DFT results

| formula | symmetry | case | theory | result |
|---|---|---|---|---|
| Ta5V | P4/mmm, tetragonal | +3% strain applied along the [110] axis | OFR2 | density of states within about 0.2 eV of the Fermi level 1.447 states/eV per atom; energy relative to the unstrained cell 7.559 meV/atom; uniaxial stress, positive in tension 4.569 GPa |
| TaTi2AlB | P4/mmm | - | r2SCAN+SOC | density of states within about 0.2 eV of the Fermi level 0.544 states/eV per atom |
| Cu2PbTe3 | Imm2 | - | hybrid DFT (HSE06) | density of states within about 0.2 eV of the Fermi level 0.107 states/eV per atom |
| Zr2TiSi6 | C222, orthorhombic | - | DFT-PBEsol | density of states within about 0.2 eV of the Fermi level 0.448 states/eV per atom; shear modulus (Hill average) 104.3 GPa; Young's modulus (Hill average) 252.1 GPa; Poisson's ratio (Hill average) 0.208; longitudinal speed of sound in a polycrystal 7.722 km/s; transverse speed of sound in a polycrystal 4.688 km/s |
| YAlSi | P-62m | - | AM05 | density of states within about 0.2 eV of the Fermi level 0.334 states/eV per atom |
| BaLaCu2Sb2 | P-3m1 | - | DFT-PBEsol | density of states within about 0.2 eV of the Fermi level 0.595 states/eV per atom; shear modulus (Hill average) 37.09 GPa; Young's modulus (Hill average) 93.25 GPa; elastic constant C11 128.7 GPa; elastic constant C12 45.36 GPa; elastic constant C13 39.19 GPa |
| Mo3PtGeSi3 | P4mm, tetragonal | constrained to the Ru3PtGeSi3 lattice | r2SCAN+SOC | density of states within about 0.2 eV of the Fermi level 0.670 states/eV per atom |
| CuGePTe | R3m | - | PBEsol+SOC | density of states within about 0.2 eV of the Fermi level 0.315 states/eV per atom; mean Fermi velocity 3.957 10⁵ m/s |